Formula; Space group; Case; Theory; Remark; Result; experiment
PbCdZn2Se4; P3m1, trigonal; -; DFT-HSE06; -; "calculated lowest direct band-gap energy E_dir 2.081 eV; directionally averaged hole effective mass (harmonic mean) 0.666 mₑ"; -
α-Ti; P6_3/mmc, hexagonal; biaxially strained by +1% in the (11-20) plane; DFT-r2SCAN; -; "density of electronic states g(E) within roughly 0.2 eV on either side of the Fermi level 0.966 states/eV per atom; average electron speed at the Fermi level 2.905 10⁵ m/s; elastic strain energy 1.493 meV per atom; half-trace of the in-plane stress tensor (compression negative) 1.994 GPa"; -
Fe6PtPd; Fm-3m, cubic; -; DFT-r2SCAN; -; E_form -0.08 eV atom⁻¹; -
Cs3RbRhO4; Cm, monoclinic; -; mBEEF; -; maximum site-projected spin moment 1.622 Bohr magnetons; -
CaMg2Ag4; I4/mmm, tetragonal; keeping the BaMg2Ag4 lattice; DFT-HSE06; doubtful; density of electronic states g(E) within roughly 0.2 eV on either side of the Fermi level 0.243 states/eV per atom; -
AgGa6Sn; Cmmm, orthorhombic; Cmmm ordered phase; DFT-PBEsol; -; volume per atom 18.7 Å3/atom; -
GaSb; Pa-3; -; MS1; -; density of electronic states g(E) within roughly 0.4 eV on either side of the Fermi level 0.176 states/eV per atom; -
Au3In2; Fddd, orthorhombic; -; DFT-r2SCAN; -; volume per atom 21.4 Å3/atom; -
C6H8B2O4; P-1, triclinic; -; HSE06+D3(BJ); doubtful; directionally averaged hole effective mass (harmonic mean) 1.515 mₑ; -
Kr; R-3m; -; DD-r2SCANH; -; "photon energy at which the absorption coefficient reaches 10 μm⁻¹ 12.33 eV; reflectance at 589 nm 2.319 %; n at 589 nm 1.359; optical constant k at λ = 589 nm 0.000; n at 193 nm 1.402; optical constant k at λ = 193 nm 0.000"; Kr (solid, Fm-3m): refractive index = 1.346 (at 546.1 nm, solid at the triple point)
TiMnFePt; Pmmm, orthorhombic; -; DFT-PBEsol; -; "density of electronic states g(E) within roughly 0.2 eV on either side of the Fermi level 0.768 states/eV per atom; average electron speed at the Fermi level 2.719 10⁵ m/s; spin polarisation in the vicinity of the Fermi level -20.45 %; maximum site-projected spin moment 2.971 Bohr magnetons; magnetocrystalline anisotropy K per atom (K > 0 for an easy axis) 0.275 meV per atom; magnetocrystalline anisotropy energy density (positive for an easy axis) 3.317 MJ/m³"; -
Co4Ni5; I4/mmm; -; DFT-PBEsol; -; E_form -0.01 eV atom⁻¹; -